When Pb2LaNbO6 (space group Fm-3m) is calculated with GGA-PBE (remark: doubtful: it includes the strain energy of another functional's geometry), the ΔH_f is -2.2 eV/atom. When cubic Mg4RhNi6P6 (space group Im-3m, #229) is calculated with GGA-PBE, the net magnetic moment μ is 0.0 μB per atom. When tetragonal KAlF4 (space group I-4m2, #119) is calculated with PET-MAD-S 1.6+D3(BJ) (machine-learned potential), the arithmetic mean of the Voigt and Reuss shear moduli is 13.58 GPa, the Hill Young's modulus E_H is 35.29 GPa, the elastic stiffness coefficient c11 is 55.93 GPa, the elastic stiffness coefficient c12 is 25.30 GPa, the elastic stiffness coefficient c13 is 16.88 GPa and the elastic stiffness coefficient c33 is 39.83 GPa. When trigonal Pb3C2Ge (space group P3m1, #156) ((0001) in-plane biaxial strain of +0.75%) is calculated with WC, the near-Fermi-level density of states (DOS, window half-width ≈ 0.2 eV) is 0.240 states/eV per atom. When hexagonal CoZn (space group P-6m2, #187) is calculated with GGA-PBE, the near-Fermi-level density of states (DOS, window half-width ≈ 0.2 eV) is 1.129 states/eV per atom, the mean carrier speed at the Fermi energy is 2.621 10⁵ m/s, the spin polarization near E_F is -67.07 % and the largest on-site spin moment is 1.445 μB. We ran PET-OMat-S+D3(BJ) (machine-learned potential) on trigonal Ga3Al3P5As (space group P3m1, #156) and found that its elastic stiffness coefficient c44 is 36.97 GPa. When orthorhombic Sn2GeC5 (space group Pmm2, #25) is calculated with GGA-PBE, the near-Fermi-level density of states (DOS, window half-width ≈ 0.2 eV) is 0.231 states/eV per atom. We ran GGA-PBEsol on orthorhombic ZrTiGe2 (space group Pmma, #51) (+1.5% shear deformation between [010] and [001]) and found that its near-Fermi-level density of states (DOS, window half-width ≈ 0.2 eV) is 0.494 states/eV per atom, its energy relative to the unstrained structure is 0.487 meV atom⁻¹ and its σ_shear is 0.515 GPa.